Calculated properties

According to r2SCAN, Ba3PbS4 (Pm-3m) has an electron band mass of 0.24 m₀.
At the PBE level, CsPbClI₂ (Pmmm) shows an electron band mass of 0.78 m₀.
According to PBEsol, Cs₂Cu₂Br₃Cl₃ (Fmm2) (same cell size and shape as Cs₂Au₂Br₃Cl₃) has an electron band mass of 0.64 m₀.
According to PBEsol, HgMgS2 (P63mc) has an electron band mass of 0.11 m₀.
At the LDA level, Ga₂S₂Te (I4₁md) ((001) biaxial strain, ε = +1.2%) shows an electron band mass of 0.39 m₀.
At the PBEsol level, Cs₂PbSnCl₆ (P4/mmm) shows an electron band mass of 0.24 m₀.
At the GLLB-SC level, Mg₂ZnO₃ (P3̄m1) (+1.6% axial strain along [11̄00] at fixed cross-section) shows an electron band mass of 0.38 m₀.
According to rSCAN, a 2D slab of BiAs₃Se₃Te₃ (remark: doubtful) has an electron band mass of 0.13 m₀.
According to LDA, beta-Si₃N₄ (P6₃/m) has an electron band mass of 0.49 m₀. As measured, Si3N4 (amorphous) has an electron mass of 0.5 m_e (film, approximate value).
According to PBEsol, CdZnSSe (P3m1) ((0001) biaxial strain, ε = -3%) (remark: doubtful: the gap is so narrow that the bands may be inverted) has an electron band mass of 0.07 m₀.
According to LDA, cubic TlI (Pm3̄m) has an electron band mass of 0.25 m₀.
According to PBEsol, Cu2Cd3P10 (R3m) (+0.5% uniaxial strain along [1-100]) (remark: doubtful) has an electron band mass of 0.22 m₀.